DFT results

GGA-PBEsol predicts that a neutral missing nitrogen atom (next to 1 Cr and 5 Ti) in CrTi2CN2 [I4mm, No. 107] (supercell size: 30 atoms, reference: pure elements) (remark: not the ground state) has a formation energy of 2.43 eV.
MS-PBEl gives a (010)-oriented surface of Ge5S2SeTe2 [Cm, No. 8] (7.9 Å slab) (remark: doubtful: it includes the strain energy of another functional's geometry) a surface energy of 0.12 J/m².
r²SCAN gives aluminum-site gallium in Al2Zn2La [I4/mmm, No. 139] (1/10 substitution) a substitution energy of -0.09 eV.
r2SCAN+rVV10 gives silver-site titanium in chalcopyrite GaAgTe2 (1/8 substitution) (remark: doubtful: the moment doesn't fit the electron count, so bands are partly filled on this k-mesh) a net spin moment of the cell of 2.778 μB and a largest spin moment on one atom of 1.660 μB.
r²SCAN predicts that vanadium-site iridium in CV2 [P-3m1, No. 164] (1/18 substitution) has a density of states within about 0.4 eV of the Fermi level of 0.527 states/eV per atom.
HSE12s gives selenium-site iodine (site 1 of 2) in ScSe [P6_3/mmc, No. 194] (1/16 substitution) a density of states within about 0.4 eV of the Fermi level of 0.416 states/eV per atom.
HSE12s predicts that La2CoNiO6 [R-3] has a net magnetic moment of 0.30 μB per atom.
HSE gives a (100)-oriented surface of SnSi4C2Ge3 [Imm2, No. 44] (7.0 Å slab) an electron affinity of 4.39 eV.
r2SCAN+D3(BJ)-ATM predicts that a nanosheet of Pt2HfS6 [R-3, No. 148] (3-layer) has a mean electron effective mass of 0.89 electron masses.
r2SCAN+D3(BJ) predicts that GaCaAsO [P6_3mc, No. 186] (remark: doubtful) has a mean electron effective mass of 0.29 electron masses.
HISS predicts that neutral interstitial lithium in KFrCl2 [R-3m, No. 166] (28-atom host supercell) (remark: doubtful) has a net spin moment of the cell of 1 μB.
GGA-PBEsol gives AlGaSc2O6 [R-3, No. 148] an elastic constant C33 of 211.8 GPa, an elastic constant C44 of 72.94 GPa, a highest zone-centre vibration of the computed cell of 689.2 cm⁻¹, a Poisson's ratio (Hill average) of 0.275, a longitudinal speed of sound in a polycrystal of 7.772 km/s and a transverse speed of sound in a polycrystal of 4.332 km/s.